{"formula": "RhCu2Al", "sg": "P4/mmm", "xc": "PET-OMAD-S (machine-learned potential)", "shear modulus (Hill average) [GPa]": 76.96, "Young's modulus (Hill average) [GPa]": 200.7, "Poisson's ratio (Hill average)": 0.303, "longitudinal speed of sound in a polycrystal [km/s]": 5.622, "transverse speed of sound in a polycrystal [km/s]": 2.986, "elastic Debye temperature [K]": 429.7}
{"formula": "ordered AlP0.25As0.75", "sg": "P-4m2, no. 115", "xc": "MN12-SX", "computed smallest direct gap [eV]": 2.206}
{"formula": "Ba3W2O9", "sg": "R-3m, no. 166", "xc": "DD-RSH-CAM", "computed smallest direct gap [eV]": 5.384}
{"formula": "Y2TeSeH2", "sg": "P-6m2, no. 187", "xc": "DFT-PBEsol", "volume [Å³/atom]": 17}
{"formula": "V4FeW3", "sg": "Im-3m, no. 229", "case": "[110], [001] shear strain component = +5.4%", "xc": "AM05", "density of states within about 0.2 eV of the Fermi level [states/eV per atom]": 0.546, "energy relative to the unstrained cell [meV/atom]": 10.43, "shear stress [GPa]": 4.947}
{"formula": "Sr6HfO8", "sg": "Fm-3m, no. 225", "xc": "DFT-PBEsol", "remark": "without LO-TO splitting", "top optical phonon [cm-1]": 575}
{"formula": "Na3In2GaO6", "sg": "P-31m, no. 162", "case": "under uniaxial strain of -1% in the [0001] direction", "xc": "GW (G0W0@r2SCAN)", "computed smallest direct gap [eV]": 4.268}
{"formula": "In4Se3S3", "sg": "Cm", "xc": "HSE06+D3(BJ)", "energy of formation [eV/atom]": -0.7}
{"formula": "Ti2V3CN4", "sg": "P-6m2", "xc": "PET-OMat-S (machine-learned potential)", "energy of formation [eV/atom]": -1.0}
{"formula": "AlNbO4 (aluminum orthoniobate)", "sg": "P2/c, no. 13", "case": "(100) in-plane biaxial strain of -2%", "xc": "DFT (r2SCAN)", "static permittivity": 20, "experimental value": "unstrained AlNbO4 (C2/m): static permittivity 12 (ceramic, microwave frequency)"}
{"formula": "Cd4S3Te", "sg": "Pm", "xc": "DFT-PBEsol", "mean electron mass [m_e]": 0.09}
{"formula": "Cr6AlSi", "sg": "P4/mmm", "xc": "r2SCAN+rVV10", "remark": "doubtful", "density of states within about 0.2 eV of the Fermi level [states/eV per atom]": 0.453, "spin polarisation near the Fermi level [%]": -98.67, "largest spin moment on one atom [μB]": 2.363}
{"formula": "HfO2", "sg": "Pca21", "case": "+2% biaxial strain in the (100) plane", "xc": "HSE06+BSE", "binding energy of the lowest direct exciton [eV]": 0.675, "energy of the lowest bright exciton [eV]": 5.513, "refractive index at 589 nm with excitons": 2.251, "experimental value": "unstrained HfO2 (phase not stated): refractive index 2.08 (at 480 nm)"}
{"formula": "Sr2CaSnTe2Se2", "sg": "P2/m, no. 10", "xc": "DFT (r2SCAN)", "lowest optical phonon at the zone centre (negative if imaginary) [cm⁻¹]": -44.02, "mean electronic relative permittivity": 6.882, "long-wavelength refractive index (mean over directions)": 2.623}
{"formula": "Rh2PtCuAl4", "sg": "C222, no. 21", "xc": "r2SCAN+SOC", "energy of formation [eV/atom]": -0.9}
{"formula": "Cd2Hg2SeS2Te", "sg": "Pm, no. 6", "case": "under uniaxial strain of -2% in the [010] direction", "xc": "SevenNet-l3i5 (machine-learned potential)", "volume [Å³/atom]": 30}
{"formula": "Zr6PtBi2", "sg": "P-62m, no. 189", "xc": "hybrid DFT (HSE06)", "computed band gap [eV]": 0.0}
{"formula": "Ag5Sn", "sg": "R32", "case": "+3.6% biaxial strain in the (10-10) plane, other dimensions held", "xc": "DFT-PBEsol", "computed band gap [eV]": 0.0}
{"formula": "SNF", "sg": "P-421c, no. 114", "case": "at 1 GPa", "xc": "rVV10", "remark": "without LO-TO splitting", "top optical phonon [cm-1]": 1096}
{"formula": "Li3PS4 (lithium tetrathiophosphate)", "sg": "I-42m, no. 121", "xc": "PET-OMAD-S (machine-learned potential)", "volume [Å³/atom]": 19}
{"formula": "BaSrYAsO6", "sg": "F-43m, no. 216", "xc": "DFT-PBEsol", "remark": "without LO-TO splitting", "top optical phonon [cm-1]": 764}
{"formula": "B2NP", "sg": "I-42d, no. 122", "case": "under uniaxial strain of -2% in the [100] direction", "xc": "M06-SX", "computed smallest direct gap [eV]": 3.371}
{"formula": "Sr2PbS3", "sg": "P-3m1, no. 164", "xc": "DFT (r2SCAN)", "hole mass (harmonic mean over directions) [m_e]": 0.508}
{"formula": "Y3Ru2Au", "sg": "P4/mmm, no. 123", "case": "under uniaxial strain of +3% in the [100] direction", "xc": "DFT (LDA)", "computed band gap [eV]": 0.0}
{"formula": "ordered ZnSe0.2Te0.8", "sg": "Imm2, no. 44", "xc": "DFT (r2SCAN)", "hole mass (harmonic mean over directions) [m_e]": 0.253}
{"formula": "Ag2TiSTe2", "sg": "Cmc21, no. 36", "xc": "DFT-PBEsol", "remark": "doubtful: a reported test of magnetic order or of stability may not show what is said of it", "computed band gap [eV]": 0.0}
{"formula": "NaCeOsH6", "sg": "F-43m, no. 216", "case": "at 8 GPa", "xc": "PET-OMat-S (machine-learned potential)", "remark": "without LO-TO splitting", "top optical phonon [cm-1]": 1878}
{"formula": "Sc2BAlN4", "sg": "P3m1, no. 156", "xc": "DD-PBE0", "computed band gap [eV]": 3.9}
{"formula": "Ba2RuCuN", "sg": "P4/mmm, no. 123", "xc": "DFT-PBEsol", "lowest optical phonon at the zone centre (negative if imaginary) [cm⁻¹]": 25.08}
{"formula": "Zr2TaNbGe2", "sg": "Immm", "case": "+3% biaxial strain in the (001) plane", "xc": "PET-OMat-S (machine-learned potential)", "remark": "without LO-TO splitting", "top optical phonon [cm-1]": 235}
{"formula": "Sr2CdAu", "sg": "Amm2, no. 38", "xc": "LDA+SOC", "density of states within about 0.2 eV of the Fermi level [states/eV per atom]": 0.635, "mean Fermi velocity [10⁵ m/s]": 4.181}
{"formula": "BaAu2Ga2", "sg": "I4/mmm, no. 139", "case": "under uniaxial strain of +0.75% in the [001] direction", "xc": "mBEEF", "density of states within about 0.2 eV of the Fermi level [states/eV per atom]": 0.521, "energy relative to the unstrained cell [meV/atom]": 0.321, "uniaxial stress, positive in tension [GPa]": 0.581}